{"formula": "HgCdTe2", "sg": "R3m", "xc": "DFT-HSE06", "calculated band-gap energy [eV]": 0.5}
{"formula": "ZnBe3Se4", "sg": "P63mc", "xc": "DD-r2SCANH with spin-orbit coupling", "calculated band-gap energy [eV]": 4.1}